Simulation summary

We ran PBE on the ordered NiGe0.5Si0.5(001) surface in P2_1, monoclinic (4.7 Å film) and found that its surface energy is 0.63 J/m².
We ran optB88-vdW on the (11-20) surface of SnGe4C in P3m1 (3.9 Å film) (remark: doubtful: it includes the strain energy of another functional's geometry) and found that its surface energy is 0.42 J/m².
We ran PBEsol on the TiPtSi2(010) surface in Pmn2_1, orthorhombic (16.4 Å film) and found that its surface energy is 1.82 J/m².
When the CdS(11-20) surface in P6_3/mmc, hexagonal (11.5 Å film) is calculated with PBE (remark: doubtful: it includes the strain energy of another functional's geometry), the surface energy is 0.23 J/m².